At the HSE06 on r2SCAN geometries level, interstitial Na at the core of the 30° Shockley partial dislocation with Te core atoms in cubic ZnTe (zinc telluride) [F-43m] (Burgers vector 1/6⟨112⟩ on the (111) glide plane, line ∥ ⟨110⟩, lowest core energy found, defect spacing 17.3 Å along the line) (remark: not checked against measurements; includes the potential of a charged line, which depends on the cell) shows a transition level above the bulk valence band (+3/+2, at the core) of 0.63 eV and a transition level above the bulk valence band (+2/+1, at the core) of 0.74 eV. At the r2SCAN level, substitutional Be on the Si site at the Si-core 30° Shockley partial in the basal plane of hexagonal SiC (carborundum) [P63mc] (4H polytype, Burgers vector 1/3⟨1-100⟩, line along ⟨11-20⟩, glide plane (0001), core structure: glide set, with its core atoms paired along the line, one defect per 12.3 Å of line) (remark: not checked against measurements) shows a transition level above the bulk valence band (0/-1, at the core) of 1.96 eV, a transition level above the bulk valence band (-1/-2, at the core) of 2.25 eV, a transition level above the bulk valence band (0/-1, in the bulk) of 0.14 eV and a transition level above the bulk valence band (-1/-2, in the bulk) of 0.81 eV. According to r2SCAN, substitutional B on the Ga site at the As-core 90° Shockley partial in cubic GaAs (gallium(III) arsenide) [F-43m] (Burgers vector 1/6⟨112⟩, line along ⟨110⟩, glide plane (111), core structure: glide set, with the double-period reconstruction, one defect per 16.0 Å of line) (remark: not checked against measurements) has a transition level above the bulk valence band (0/-2, at the core) of 0.61 eV and a transition level above the bulk valence band (-2/-3, at the core) of 0.72 eV. At the r2SCAN level, Be_Si at the 90° Shockley partial in cubic Si (elemental silicon) [Fd-3m] (Burgers vector 1/6⟨112⟩, line along ⟨110⟩, glide plane (111), core structure: glide set, with the double-period reconstruction, one defect per 15.4 Å of line) (remark: not checked against measurements) shows a transition level above the bulk valence band (0/-1, at the core) of 0.24 eV, a transition level above the bulk valence band (0/-1, in the bulk) of 0.10 eV and a transition level above the bulk valence band (-1/-2, in the bulk) of 0.29 eV. According to r2SCAN, interstitial Li at the threading screw (c-type) dislocation in hexagonal AlN (aluminium nitride) [P63mc] (screw dislocation, b = [0001], line parallel to b, lowest-energy core configuration found, 1 defect per 10.0 Å of dislocation length) (remark: not checked against measurements) has a transition level above the bulk valence band (+1/-1, at the core) of 2.63 eV. At the r2SCAN level, substitutional Li on the Ga site at a perfect basal ⟨a⟩ screw dislocation in hexagonal GaN (gallium(III) nitride) [P63mc] (Burgers vector 1/3⟨11-20⟩, line along ⟨11-20⟩, core structure: shuffle set, in the middle of a six-membered ring, one defect per 12.7 Å of line) (remark: not checked against measurements) shows a transition level above the bulk valence band (0/-1, at the core) of 0.51 eV, a transition level above the bulk valence band (-1/-2, at the core) of 1.10 eV, a transition level above the bulk valence band (0/-1, in the bulk) of 0.25 eV and a transition level above the bulk valence band (-1/-2, in the bulk) of 0.72 eV. At the HSE06 on r2SCAN geometries level, substitutional Cd on the Ga site at the Ga-core 30° Shockley partial in cubic GaSb (gallium(III) antimonide) [F-43m] (Burgers vector 1/6⟨112⟩, line along ⟨110⟩, glide plane (111), core structure: glide set, with its core atoms paired along the line, one defect per 17.3 Å of line) (remark: not checked against measurements; includes the potential of a charged line, which depends on the cell; an electronic state is unsure) shows a transition level above the bulk valence band (+1/-1, at the core) of 0.27 eV. According to r2SCAN, O on P's site at the Ga core of the Lomer edge dislocation in GaP [F-43m] (Burgers vector 1/2⟨110⟩, line along ⟨110⟩, glide plane (001), core structure: 5/7 ring, one defect per 15.4 Å of line) (remark: not checked against measurements; the crystal between the cell's cores is strongly sheared) has a transition level above the bulk valence band (+1/0, in the bulk) of 1.05 eV and a transition level above the bulk valence band (0/-1, in the bulk) of 1.20 eV. According to r2SCAN, substitutional Cd on the B site at the As-core 30° Shockley partial in cubic BAs (boron monoarsenide) [F-43m] (Burgers vector 1/6⟨112⟩, line along ⟨110⟩, glide plane (111), core structure: glide set, with its core atoms paired along the line, one defect per 13.5 Å of line) (remark: not checked against measurements; includes the potential of a charged line, which depends on the cell) has a transition level above the bulk valence band (0/-1, at the core) of 0.19 eV. At the r2SCAN level, substitutional Se on the Ge site at a perfect screw dislocation in cubic Ge (germanium) [Fd-3m] (Burgers vector 1/2⟨110⟩, line along ⟨110⟩, core structure: glide set, reconstructed with a double period, one defect per 16.1 Å of line) (remark: not checked against measurements) shows a transition level above the bulk valence band (+2/+1, in the bulk) of 0.10 eV. According to r2SCAN, Ge_C at the 90° Shockley partial in cubic C (carbon) [Fd-3m] (Burgers vector 1/6⟨112⟩, line along ⟨110⟩, glide plane (111), core structure: glide set, with the double-period reconstruction, one defect per 10.1 Å of line) (remark: not checked against measurements) has a transition level above the bulk valence band (0/-1, at the core) of 3.56 eV. At the r2SCAN level, a vacant Zn site at the Zn-core 30° Shockley partial dislocation in cubic ZnSe (zinc(II) selenide) [F-43m] (Burgers vector 1/6⟨112⟩, line along ⟨110⟩, glide plane (111), core structure: glide set, unreconstructed, one defect per 16.0 Å of line) (remark: not checked against measurements) shows a transition level above the bulk valence band (0/-1, in the bulk) of 0.16 eV and a transition level above the bulk valence band (-1/-2, in the bulk) of 0.46 eV.